{"formula": "tetragonal NbTcN", "sg": "P4/nmm, No. 129", "xc": "r²SCAN", "D_calc [g cm⁻³]": 9.44, "formation energy ΔE_cp relative to the most competing phases [meV atom⁻¹]": 23, "cohesion energy [eV per atom]": 6.70, "total DOS at the Fermi energy [per eV per atom]": 0.47}
{"formula": "trigonal Mg₂Ga₂SeS₄", "sg": "P-3m1, No. 164", "case": "bands: hse06, direction: fastest, kelvin: 600, field: 100, length: 50", "xc": "ensemble Monte Carlo (on r²SCAN's valleys corrected by HSE06)", "Monte Carlo electron mobility along the field at 600 K [cm²/Vs]": 130}